DFT results

r²SCAN run on amorphous InGaZnO4, O atom (bonded to 2 In, 1 Ga and 1 Zn; 2.95 Å from the defect) at an O vacancy (charge +2; the missing O was bonded to 2 In and 2 Ga; nearest metals Ga at 2.2 Å, In at 2.3 Å, Ga at 2.3 Å, In at 2.7 Å and Zn at 3.0 Å) (remark: such values missed their lab check; a learned potential made the glass; includes a lasting rearrangement of the glass) finished: C_Q (e²qQ/h) of ¹⁷O = 1.39 MHz, EFG asymmetry parameter η = 0.71